Computed values

Task: estimate the RPBE//r²SCAN+rVV10 result for the reaction O-Zr(NEtMe)3* + N2H4 → O-Zr(NEtMe)2(NHNH2)* + HNEtMe (co-reactant's ligand exchange; following O-H* + Zr(NEtMe)4 → O-Zr(NEtMe)3* + HNEtMe; the grafted Zr is bonded to one O and one OH of the surface) on α-cristobalite SiO2(101) slab with 4.9 single Si–OH groups per square nanometer of surface (in-plane supercell area of 1.63 nm²) (remark: not checked against measurements; includes a rearrangement after desorption; other bonds change too).
Answer: desorption energy E_des of the gaseous product -0.97 eV

Q: What does HSE give for the (N_Se–V_Se) defect complex in ZnSe (most stable geometry for each charge state) (remark: not checked against measurements)?
A: The minimum principal component of the elastic dipole tensor, charge state +1, Fermi level at the valence band maximum (positive for expansion) is -4.7 eV, the middle of the three eigenvalues of the elastic dipole P, charge state q = +1, Fermi level pinned at the VBM, P > 0 for expansion is -4.6 eV and the highest elastic dipole principal value for the defect with charge +1, Fermi level at the top of the valence band (expansion positive) is -1.4 eV.